According to rev-vdW-DF2, an ordered monolayer of the sulfonic acid C6H6O3S (R-SO3H → RSO3* + H*, R = phenyl, H* on a surface anion) on clean hexagonal La2O3(0001) (2-molecule cell, 2.99 molecules/nm²) (remark: this kind of calculation missed its lab check; includes a rearrangement of the surface) has a z_max(molecules) − z_max(uncoated surface), excluding H atoms of 6.7 Å.